DFT results

formula; case; functional; remark; result
NiSi2 thermal ALD with alternating Ni(CO)4 and SiH3Cl pulses, Ni(CO)4 first, on Si-terminated NiSi2(111); doses: 10 Pa for 2 s then 100 Pa for 10 s, with 5 s purges; a mean-field microkinetic model on rev-vdW-DF2 (worse than guessing on published processes); "this model missed its lab check; growth from the precursor alone may be false; the model has no sink for the precursor's carbon, so any that stays limits growth; some by-products' volatility is assumed; saturation is unsure, as dense layers rebuild the surface; unlimited, CVD-like growth from an endless supply of gas"; "net Ni growth per cycle at 300 °C 1.5 atoms/nm²; net Si growth per cycle at 300 °C 2.9 atoms/nm²; net Ni growth per cycle at 400 °C 2.2 atoms/nm²; net Si growth per cycle at 400 °C 4.5 atoms/nm²"
thermal ALD of NiSi on Ni/Si-terminated NiSi(111) from Ni(dmap)2, then Si2Cl6, then H2; doses: 10 Pa for 2 s then 100 Pa for 10 s then 100 Pa for 10 s, with 5 s purges, dmap: 1-dimethylamino-2-propoxide; a mean-field microkinetic model on r2SCAN+rVV10//rev-vdW-DF2 (worse than guessing on published processes); "this model missed its lab check; the precursor already loosens a ligand as it lands; the model has no sink for the precursor's carbon, so any that stays limits growth; saturation is unsure, as dense layers rebuild the surface; no growth of NiSi, with solid Si3N4 favoured; that may be false, as this functional puts deposition too far uphill"; "net Ni growth per cycle at 100 °C 0.00 atoms/nm²; net Si growth per cycle at 100 °C 0.00 atoms/nm²"
thermal ALD of Ni2Si on Ni-terminated δ-Ni2Si(100) (axes b < a < c) from Ni(CH2CHCH2)Cp, then SiCl4, then H2; doses: 10 Pa for 2 s then 100 Pa for 10 s then 100 Pa for 10 s, with 5 s purges; a mean-field microkinetic model on optB88-vdW//rev-vdW-DF2 (worse than guessing on published processes); "this model missed its lab check; growth from the precursor alone may be false; the precursor already loosens a ligand as it lands; the model has no sink for the precursor's carbon, so any that stays limits growth; self-limited growth, off the film's composition"; "net Ni growth per cycle at 100 °C 0.80 atoms/nm²; net Si growth per cycle at 100 °C 0.0097 atoms/nm²"